First-principles data

adsorbate-free NiAl(110), ordered monolayer of the phosphonic acid C6H7O3P (R-PO(OH)2 → RPO3* + H2, R = phenyl), 4.33 molecules per nm², 2 per cell by rev-vdW-DF2 → avg. no. of bonds to substrate 4 per molecule, average O–Al bond length (molecule–surface) 1.91 Å, average O–Ni bond length (molecule–surface) 2.12 Å
adsorbate-free rutile-type TiO2(110), ordered monolayer of the carboxylic acid C3H6O2 (R-COOH → RCOO* + H*, R = ethyl, H* on a surface anion), 3.49 molecules per nm², 2 per cell by rev-vdW-DF2 (remark: sensitive to the slab's thickness; protons moved, so the layer isn't quite the equation's product) → avg. no. of bonds to substrate 1.5 per molecule, average O–Ti bond length (molecule–surface) 2.11 Å